r2SCAN+rVV10 predicts that triclinic CrRuO₅ (P1̄) has a largest atomic moment of 0.21 μB, a magnetisation of 0.00 T and a lead of parallel spins over the best other order of -7 meV per magnetic atom.
r2SCAN+U gives orthorhombic NiPd₂O₃ (Ama2) a largest atomic moment of 1.60 μB, a magnetisation of 0.00 T and a lead of parallel spins over the best other order of -11 meV per magnetic atom.